Simulation summary

MgVI₄ in R3̄m, uniaxially strained by +3.6% along [112̄0], zero transverse strain | optB88-vdW+U | magnetic moment per atom: 0.50 Bohr magnetons per atom
Cd2MnI5Cl in Cm, +1.5% uniaxial strain along [100] | HSE06 | magnetic moment per atom: 0.56 Bohr magnetons per atom